formula; symmetry; functional; K_0 [GPa]
orthorhombic YIr2Ga5; Immm, #71; r2SCAN; 113
orthorhombic PrPdSn; Pnma, #62; r2SCAN; 88
trigonal SrCaNi2As2; P-3m1, #164; r2SCAN; 78
HfNbMn2; I4/mmm; r2SCAN; 117